DFT results

* SiO2(101) surface in the α-cristobalite phase with a silanol number of 4.9 OH/nm² (single silanols), etch step (*O)2SiCl2 + Cl2(g) → (*O)SiCl3 + *OCl (Cl2 breaking the Si-O back bond; once the site has reacted with 1 HCl), 1.63 nm² cell: HSE06-D3(BJ)//r²SCAN+rVV10 calculated electronic band gap of the thin slab prior to the step, with surface states included 7.57 eV, slab HOMO energy vs. vacuum before the reaction step -8.99 eV, vacuum-referenced lowest unoccupied eigenvalue of the slab prior to the step -1.42 eV, calculated energy gap E_g of the thin slab with its surface states after reaction, before product desorption 5.39 eV
* β-Si3N4(0001) (NH2: 6.0 nm⁻², NH: 6.0 nm⁻²), etch step (*N)2SiF2 + PF3(g) → (*N)SiF3 + *N(PF2) (PF3 breaking the Si-N back bond; once the site has reacted with 1 HF; the site also has a dative bond to *NH2), 1.50 nm² cell: HSE06-D3(BJ)//r²SCAN+rVV10 (remark: other bonds change too) calculated energy gap E_g of the thin slab with its surface states after reaction, before product desorption 4.51 eV
* adsorbate-free rutile SnO2(110), etch step *SnF + HF(g) → *SnF-F + H (on 1 O) (HF splitting its H-F bond; once the site has reacted with 1 HF), 1.29 nm² cell: r²SCAN+rVV10 (remark: sensitive to the slab's thickness) calculated electronic band gap of the thin slab prior to the step, with surface states included 1.44 eV, calculated energy gap E_g of the thin slab with its surface states at the transition state 1.45 eV, calculated energy gap E_g of the thin slab with its surface states after reaction, before product desorption 1.42 eV
* (000-1)-oriented 4H-SiC in which every outermost carbon atom carries one fluorine atom, etch step (*Si)3CF + H(g) → (*Si)2CHF + *Si• (H• breaking the C-Si back bond, from the C side), 0.98 nm² cell: r²SCAN+rVV10 (remark: on the hexagonally stacked one of this polytype's two terraces) calculated electronic band gap of the thin slab prior to the step, with surface states included 2.13 eV, calculated electronic band gap of the thin slab model at the end of the step, including surface states, with any evolved gas removed 1.05 eV
* NH2/OH/NH-terminated a-Si2N2O (1.7, 3.4 and 3.4 groups/nm², respectively), etch step (*NH)(*O)SiF2 + HF(g) + H2O(g) → (*NH)SiF3 + *OH + H2O(g) (HF breaking the Si-O back bond, with H2O as the proton's relay; once the site has reacted with 1 HF), at the Si that starts bonded to F at 1.58, F at 1.60, O at 1.62 and N at 1.68 Å, whose 1.62 Å bond breaks, 1.18 nm² cell: HSE06-D3(BJ)//r²SCAN+rVV10 (remark: one patch of a glass that a learned potential made; one site of one small amorphous model; the surface is metastable, as it has a lower form) calculated electronic band gap of the thin slab prior to the step, with surface states included 5.13 eV, slab HOMO energy vs. vacuum before the reaction step -6.18 eV, vacuum-referenced lowest unoccupied eigenvalue of the slab prior to the step -1.05 eV
* hydrogen-passivated Si0.5Ge0.5(100)-2×1 surface with a single H bonded to every dimer atom, etch step (*Ge)(*Si)(*SiH)GeH + H2O2(g) → (*Ge)(*SiH)GeH(OH) + *Si(OH) (H2O2 breaking the Ge-Si back bond), at the Ge that starts bonded to H at 1.54, Si at 2.40, Si at 2.46 and Ge at 2.44 Å, whose 2.40 Å bond breaks, 1.22 nm² cell: HSE06-D3(BJ)//r²SCAN+rVV10 (remark: its k-points omit Γ, so the gap may be too wide; one random arrangement of the alloy) calculated electronic band gap of the thin slab prior to the step, with surface states included 2.07 eV, slab HOMO energy vs. vacuum before the reaction step -5.26 eV, vacuum-referenced lowest unoccupied eigenvalue of the slab prior to the step -3.19 eV, calculated electronic band gap of the thin slab model at the end of the step, including surface states, with any evolved gas removed 2.11 eV, position of the slab's highest occupied electronic level after the step and loss of any gaseous product (vacuum level set to zero) -5.06 eV, lowest unoccupied energy level of the slab relative to vacuum after the reaction step and removal of any gaseous product -2.95 eV
* bare amorphous Al2O3, etch step *AlCl2 + HCl(g) → *AlCl2-Cl + H (on 1 O) (HCl splitting its H-Cl bond; once the site has reacted with 2 HCl), at a site with one Al that starts bonded to O at 1.84, O at 1.87, O at 1.90, Cl at 2.12 and Cl at 2.39 Å, 1.11 nm² cell: HSE06-D3(BJ)//r²SCAN+rVV10 (remark: one patch of a glass that a learned potential made) calculated electronic band gap of the thin slab prior to the step, with surface states included 4.60 eV, slab HOMO energy vs. vacuum before the reaction step -8.25 eV, vacuum-referenced lowest unoccupied eigenvalue of the slab prior to the step -3.65 eV, calculated energy gap E_g of the thin slab with its surface states at the transition state 4.60 eV, calculated energy gap E_g of the thin slab with its surface states after reaction, before product desorption 4.67 eV
* clean InAs(110) surface, etch step Br2(g) → Br (on 1 As) + Br (on 1 In) (Br2 breaking its Br-Br bond), 1.57 nm² cell: HSE06-D3(BJ)//r²SCAN+rVV10 (remark: its k-points omit Γ, so the gap may be too wide) calculated electronic band gap of the thin slab prior to the step, with surface states included 1.99 eV, slab HOMO energy vs. vacuum before the reaction step -5.54 eV, vacuum-referenced lowest unoccupied eigenvalue of the slab prior to the step -3.55 eV, calculated energy gap E_g of the thin slab with its surface states after reaction, before product desorption 1.96 eV
* hydroxylated m-HfO2(-111) surface with 2.3 nm⁻² terminal and 2.3 nm⁻² bridging OH, reaction O-H* + TiF4 → O-TiF3* + HF (first ligand exchange), 1.31 nm² cell: r²SCAN+rVV10 calculated thin-slab band gap with surface states for the starting surface 4.84 eV, calculated band gap E_g of the thin slab with surface states at the transition-state geometry 3.49 eV, calculated gap between the highest occupied and lowest unoccupied levels of the reacted thin slab (surface states included, any gaseous product removed) 3.95 eV
* Cl-Si(100) surface (2×1, 1 Cl on each dimer atom), etch step (*Si)2(*SiCl)SiCl + CF3(g) → (*Si)(*SiCl)SiCl(CF3) + *Si• (CF3• breaking the Si-Si back bond), 1.18 nm² cell: r²SCAN+rVV10 (remark: its k-points omit Γ, so the gap may be too wide) calculated electronic band gap of the thin slab prior to the step, with surface states included 1.51 eV, calculated energy gap E_g of the thin slab with its surface states at the transition state 1.02 eV, calculated energy gap E_g of the thin slab with its surface states after reaction, before product desorption 0.46 eV
* clean GaSb(110) surface, etch step *Ga + *SbH2 + HCl(g) → *Ga-Cl + SbH3(g) (HCl turning SbH2 into SbH3; once the site has reacted with 2 HCl), 1.58 nm² cell: HSE06-D3(BJ)//r²SCAN+rVV10 (remark: its k-points omit Γ, so the gap may be too wide) calculated electronic band gap of the thin slab prior to the step, with surface states included 1.66 eV, slab HOMO energy vs. vacuum before the reaction step -5.64 eV, vacuum-referenced lowest unoccupied eigenvalue of the slab prior to the step -3.98 eV, calculated electronic band gap of the thin slab model at the end of the step, including surface states, with any evolved gas removed 1.63 eV, position of the slab's highest occupied electronic level after the step and loss of any gaseous product (vacuum level set to zero) -5.86 eV, lowest unoccupied energy level of the slab relative to vacuum after the reaction step and removal of any gaseous product -4.23 eV
* I-Ge(100) surface (2×1, 1 I on each dimer atom), etch step (*Ge)2(*GeI)GeI + F2(g) → (*Ge)2GeIF + *GeIF (F2 breaking the Ge-Ge dimer bond), 1.28 nm² cell: HSE06-D3(BJ)//r²SCAN+rVV10 (remark: its k-points omit Γ, so the gap may be too wide) calculated electronic band gap of the thin slab prior to the step, with surface states included 1.51 eV, slab HOMO energy vs. vacuum before the reaction step -5.80 eV, vacuum-referenced lowest unoccupied eigenvalue of the slab prior to the step -4.29 eV, calculated electronic band gap of the thin slab model at the end of the step, including surface states, with any evolved gas removed 1.41 eV, position of the slab's highest occupied electronic level after the step and loss of any gaseous product (vacuum level set to zero) -5.76 eV, lowest unoccupied energy level of the slab relative to vacuum after the reaction step and removal of any gaseous product -4.35 eV
* clean InP (001) 2×4 mixed-dimer structure, reaction GeH4(g) → GeH3* + H* (dissociative adsorption; GeH3 goes to the In atom and H to the P atom) at the two atoms of one dimer (bare In and bare P), 2.77 nm² cell: HSE06-D3(BJ)//r²SCAN+rVV10 (remark: its k-points omit Γ, so the gap may be too wide) calculated thin-slab band gap with surface states for the starting surface 1.69 eV, slab HOMO energy vs. vacuum before reaction -4.77 eV, lowest unoccupied eigenvalue of the slab prior to the step (E_vac = 0) -3.08 eV, calculated band gap E_g of the thin slab with surface states at the transition-state geometry 1.71 eV, calculated band gap E_g of the thin slab with its surface states in the product-adsorbed configuration 1.68 eV
* clean AlAs(001)-c(4×4)β, reaction SiH4(g) → SiH3* + H* (dissociative adsorption) at the two atoms of one dimer (bare As and bare As), the dimer is the middle one of its block, 1.28 nm² cell: HSE06-D3(BJ)//r²SCAN+rVV10 (remark: its k-points omit Γ, so the gap may be too wide; other bonds change too) calculated band gap E_g of the thin slab with its surface states in the product-adsorbed configuration 1.29 eV
* pristine GaN(11-20), reaction Si2H6(g) → SiH3* + SiH3* (dissociative adsorption; SiH3 goes to the N atom and SiH3 to the Ga atom) at two bonded surface atoms (bare Ga and bare N), 1.14 nm² cell: HSE06-D3(BJ)//r²SCAN+rVV10 (remark: its k-points omit Γ, so the gap may be too wide) calculated thin-slab band gap with surface states for the starting surface 3.96 eV, slab HOMO energy vs. vacuum before reaction -6.66 eV, lowest unoccupied eigenvalue of the slab prior to the step (E_vac = 0) -2.70 eV, calculated gap between the highest occupied and lowest unoccupied levels of the reacted thin slab (surface states included, any gaseous product removed) 3.48 eV, ε_HOMO of the product slab relative to the vacuum level after removal of any volatile product -6.14 eV, energy of the slab's lowest unoccupied state relative to the vacuum level after reaction and removal of any gas-phase product -2.66 eV
* AlN(10-10) passivated with a single OH on every outermost Al and a single H on every outermost N, etch step *Al + *NH2 + HF(g) → *Al-F + NH3(g) (HF turning NH2 into NH3; once the site has reacted with 1 HF), 0.93 nm² cell: HSE06-D3(BJ)//r²SCAN+rVV10 (remark: the surface is metastable, as it has a lower form) calculated electronic band gap of the thin slab prior to the step, with surface states included 5.88 eV, slab HOMO energy vs. vacuum before the reaction step -7.78 eV, vacuum-referenced lowest unoccupied eigenvalue of the slab prior to the step -1.90 eV, calculated electronic band gap of the thin slab model at the end of the step, including surface states, with any evolved gas removed 5.88 eV, position of the slab's highest occupied electronic level after the step and loss of any gaseous product (vacuum level set to zero) -8.00 eV, lowest unoccupied energy level of the slab relative to vacuum after the reaction step and removal of any gaseous product -2.12 eV
* bare hexagonal La2O3(0001), etch step *OH + *OH → *O + H2O(g) (H2O forming from OH and a neighbouring OH; once the site has reacted with 2 HBr), 1.20 nm² cell: HSE06-D3(BJ)//r²SCAN+rVV10 calculated energy gap E_g of the thin slab with its surface states at the transition state 5.12 eV, calculated electronic band gap of the thin slab model at the end of the step, including surface states, with any evolved gas removed 5.07 eV, position of the slab's highest occupied electronic level after the step and loss of any gaseous product (vacuum level set to zero) -7.09 eV, lowest unoccupied energy level of the slab relative to vacuum after the reaction step and removal of any gaseous product -2.01 eV
* β-Ga2O3(010) with 5.8 terminal (μ1) OH and 5.8 bridging OH per nm², reaction O-H* + SiH3(NiPr2) → O-SiH3* + HNiPr2 (first ligand exchange), 1.37 nm² cell: HSE06-D3(BJ)//r²SCAN+rVV10 (remark: other bonds change too) calculated gap between the highest occupied and lowest unoccupied levels of the reacted thin slab (surface states included, any gaseous product removed) 4.60 eV, ε_HOMO of the product slab relative to the vacuum level after removal of any volatile product -7.82 eV, energy of the slab's lowest unoccupied state relative to the vacuum level after reaction and removal of any gas-phase product -3.22 eV